- CrMoCN (P-6m2): DFT (PBEsol) average volume per atom 9.0 Å³/atom
- Ta2Nb3VN6 (#143): DFT (LDA) near-Fermi-level density of states (DOS, window half-width ≈ 0.4 eV) 0.209 states/eV per atom, Ta5VN6–Nb5VN6 mixing energy (P-6 endmembers as reference) 4.368 meV/atom
- TiPt2S2Se4 (#156), neutral point defect Se_Pt (next to 3 S and 3 Se), supercell of 36 atoms: GFN1-xTB (tight binding) near-Fermi-level density of states (DOS, window half-width ≈ 0.4 eV) 0.801 states/eV per atom
- shandite-type Pd3Pb2S2, neutral point defect V_Pb (8-fold site), supercell of 28 atoms: DFT (PBEsol) calculated E_LUMO − E_HOMO 0.000 eV
- C15 HfFe2 (#227), point defect Mn_Fe, 1 of 16 replaced: DFT (PBE) substitution energy 0.17 eV
- CdO(001) surface (#225), 11.6 Å thick: DFT (LDA) average nearest-neighbor distance ⟨d_NN⟩ 2.323 Å, distance between the top and bottom atomic planes of the slab 9.317 Å, shortest interatomic distance d_min 2.317 Å
- MnCdV2O7 (C2): DFT (r2SCAN) calculated bandgap energy 1.15 eV
- β1-NiZn(110) surface (#123), 7.5 Å thick: DFT (PBEsol) average nearest-neighbor distance ⟨d_NN⟩ 2.447 Å, distance between the top and bottom atomic planes of the slab 5.826 Å, shortest interatomic distance d_min 2.408 Å